Computed values

When the gas-phase ion-pair formation e⁻ + AlHCl → AlCl⁺ + H⁻ + e⁻ is calculated with r2SCAN-D4//ωB97X-D3(BJ) (remark: not checked against measurements), the thermochemical reaction threshold ΔE(0 K) is 10.04 eV.
We ran ωB97M-V//ωB97X-D3(BJ) on the gas-phase dissociative ionization e⁻ + Ta(NtBu)(NEt2) → Ta(NEt2) + NtBu⁺ (rearranged) + 2 e⁻ (remark: not checked against measurements) and found that its thermochemical reaction threshold ΔE(0 K) is 11.83 eV.
We ran PBE0-D3(BJ)//ωB97X-D3(BJ) on the dipolar dissociation (DD) channel e⁻ + GaOI → O⁻ + [GaI]⁺ + e⁻ (gas phase) (remark: not checked against measurements) and found that its thermochemical reaction threshold ΔE(0 K) is 10.74 eV.
When the electron-induced loss of a singly charged fluorine cation from gas-phase TaOF leaving neutral TaO and 2 free electrons is calculated with B2GP-PLYP-D3(BJ)//ωB97X-D3(BJ) (remark: not checked against measurements), the thermochemical reaction threshold ΔE(0 K) is 23.20 eV.
When the reaction CF₃CH₂(g) + e⁻ → CF₃(g) + CH₂⁺(g) + 2e⁻ (parent molecule: 2,2,2-trifluoroethyl radical) is calculated with r2SCAN-D4//ωB97X-D3(BJ) (remark: not checked against measurements), the thermochemical reaction threshold ΔE(0 K) is 14.96 eV.
When the gas-phase reaction e + SiS → S⁺ + Si + 2e is calculated with CCSD(T)//ωB97X-D3(BJ) (remark: not checked against measurements), the thermochemical reaction threshold ΔE(0 K) is 16.46 eV.
We ran CCSD(T)//ωB97X-D3(BJ) on the SiHFCl + F⁻ channel of DEA to gaseous SiHF₂Cl (remark: not checked against measurements) and found that its thermochemical reaction threshold ΔE(0 K) is 3.55 eV.
We ran r2SCAN-D4//ωB97X-D3(BJ) on the gas-phase dissociative ionization e⁻ + RhCp(thf) → RhCp + THF⁺ + 2 e⁻ (thf: tetrahydrofuran) (remark: not checked against measurements) and found that its thermochemical reaction threshold ΔE(0 K) is 9.82 eV.
We ran B2GP-PLYP-D3(BJ)//ωB97X-D3(BJ) on the SiH₂Br⁺ + H + 2e⁻ channel in electron ionization of gaseous SiH₃Br (remark: not checked against measurements) and found that its thermochemical reaction threshold ΔE(0 K) is 11.50 eV.
We ran PBE0-D3(BJ)//ωB97X-D3(BJ) on the gas-phase ion-pair formation e⁻ + GeH2(CF3) → GeH2⁺ (as loosely held pieces) + CF3⁻ + e⁻ (remark: not checked against measurements) and found that its thermochemical reaction threshold ΔE(0 K) is 9.37 eV.
When the gas-phase dissociative electron attachment e⁻ + SiH2(nBu) → SiH2 + nBu⁻ is calculated with B2GP-PLYP-D3(BJ)//ωB97X-D3(BJ) (remark: not checked against measurements), the thermochemical reaction threshold ΔE(0 K) is 2.75 eV.
We ran B2GP-PLYP-D3(BJ)//ωB97X-D3(BJ) on the gas-phase ion-pair formation e⁻ + InH3(C2H4) → InH2(C2H4)⁺ + H⁻ + e⁻ (remark: not checked against measurements) and found that its thermochemical reaction threshold ΔE(0 K) is 8.47 eV.
We ran B2GP-PLYP-D3(BJ)//ωB97X-D3(BJ) on the dipolar dissociation (DD) channel e⁻ + SiHBrI₂ → Br⁻ + [SiHI₂]⁺ + e⁻ (gas phase) (remark: not checked against measurements) and found that its thermochemical reaction threshold ΔE(0 K) is 7.78 eV.
We ran PBE0-D3(BJ)//ωB97X-D3(BJ) on the gas-phase dissociative electron attachment e⁻ + HNMe2 → CH2NHMe⁻ + H (parent molecule: dimethylamine) (remark: not checked against measurements) and found that its thermochemical reaction threshold ΔE(0 K) is 4.38 eV.
We ran ωB97M-V//ωB97X-D3(BJ) on the gas-phase dissociative ionization e⁻ + PhCF3 → C7H5F2 (SMILES F[C](F)c1ccccc1) + F⁺ + 2 e⁻ (parent molecule: trifluoromethylbenzene) and found that its thermochemical reaction threshold ΔE(0 K) is 22.52 eV.
We ran B2GP-PLYP-D3(BJ)//ωB97X-D3(BJ) on the gas-phase dissociative ionization e⁻ + SnMe2Br2 → SnMeBr2 + CH3⁺ + 2 e⁻ (remark: not checked against measurements) and found that its thermochemical reaction threshold ΔE(0 K) is 12.56 eV.
We ran ωB97M-V//ωB97X-D3(BJ) on the gas-phase dissociative electron attachment e⁻ + PS → P + S⁻ (remark: not checked against measurements) and found that its thermochemical reaction threshold ΔE(0 K) is 2.48 eV.
When the gas-phase dissociative ionization e⁻ + Si(O)Me → SiO + CH3⁺ + 2 e⁻ is calculated with r2SCAN-D4//ωB97X-D3(BJ) (remark: not checked against measurements), the thermochemical reaction threshold ΔE(0 K) is 11.25 eV.
We ran ωB97M-V//ωB97X-D3(BJ) on the gas-phase dissociative electron attachment e⁻ + AlH(OSiH3) → AlH⁻ + SiH3O (remark: not checked against measurements) and found that its thermochemical reaction threshold ΔE(0 K) is 4.07 eV.
When the gas-phase dissociative electron attachment e⁻ + AlMe(iBu) → AlMe + iBu⁻ is calculated with ωB97M-V//ωB97X-D3(BJ) (remark: not checked against measurements), the thermochemical reaction threshold ΔE(0 K) is 1.52 eV.
We ran PBE0-D3(BJ)//ωB97X-D3(BJ) on the gas-phase dissociative electron attachment e⁻ + Si(NCO)3 → Si(NCO)2 + NCO⁻ (remark: not checked against measurements) and found that its thermochemical reaction threshold ΔE(0 K) is -0.01 eV.
When the gas-phase dissociative electron attachment e⁻ + PH2(OiPr) → PH2 + OiPr⁻ is calculated with CCSD(T)//ωB97X-D3(BJ) (remark: not checked against measurements), the thermochemical reaction threshold ΔE(0 K) is 1.61 eV.
When the gas-phase dissociative ionization e⁻ + InCl(NH2) → In(NH2)⁺ + Cl + 2 e⁻ is calculated with B2GP-PLYP-D3(BJ)//ωB97X-D3(BJ) (remark: not checked against measurements), the thermochemical reaction threshold ΔE(0 K) is 10.04 eV.
We ran r2SCAN-D4//ωB97X-D3(BJ) on BO⁻ formation from gaseous BO₂ by electron-induced ion-pair dissociation with loss of O⁺ (remark: not checked against measurements) and found that its thermochemical reaction threshold ΔE(0 K) is 17.17 eV.
When dissociative electron attachment to gas-phase CF₂I yielding CFI⁻ + F is calculated with B2GP-PLYP-D3(BJ)//ωB97X-D3(BJ) (remark: not checked against measurements), the thermochemical reaction threshold ΔE(0 K) is 2.54 eV.
When the gas-phase dissociative electron attachment e⁻ + SbH2(OMe) → SbH(OMe)⁻ + H is calculated with PBE0-D3(BJ)//ωB97X-D3(BJ) (remark: not checked against measurements), the thermochemical reaction threshold ΔE(0 K) is 1.46 eV.
We ran r2SCAN-D4//ωB97X-D3(BJ) on the CH₂FCF₂⁺ + F + 2e⁻ channel in electron ionization of gaseous CH₂FCF₃ (parent molecule: 1,1,1,2-tetrafluoroethane) and found that its thermochemical reaction threshold ΔE(0 K) is 13.56 eV.
When the gas-phase dissociative electron attachment e⁻ + SiFClBr → SiFBr + Cl⁻ is calculated with PBE0-D3(BJ)//ωB97X-D3(BJ) (remark: not checked against measurements), the thermochemical reaction threshold ΔE(0 K) is -0.59 eV.
When the gas-phase dissociative electron attachment e⁻ + Zn(Me-amd)2 → Zn(Me-amd)⁻ (rearranged) + Me-amd (Me-amd: N,N'-dimethylacetamidinato) is calculated with ωB97M-V//ωB97X-D3(BJ) (remark: not checked against measurements), the thermochemical reaction threshold ΔE(0 K) is 2.34 eV.
When the gas-phase dissociative electron attachment e⁻ + SiH(OEt) → SiH⁻ + OEt is calculated with ωB97M-V//ωB97X-D3(BJ) (remark: not checked against measurements; a structure keeps a stray imaginary mode), the thermochemical reaction threshold ΔE(0 K) is 3.52 eV.
When the gas-phase dissociative electron attachment e⁻ + Si(OMe)3(OCH2CF3) → Si(OMe)3⁻ + OCH2CF3 is calculated with PBE0-D3(BJ)//ωB97X-D3(BJ) (remark: not checked against measurements), the thermochemical reaction threshold ΔE(0 K) is 3.82 eV.
We ran CCSD(T)//ωB97X-D3(BJ) on the gas-phase ion-pair formation e⁻ + AsH2(OtBu) → AsH2⁻ + OtBu⁺ (rearranged) + e⁻ (remark: not checked against measurements) and found that its thermochemical reaction threshold ΔE(0 K) is 7.57 eV.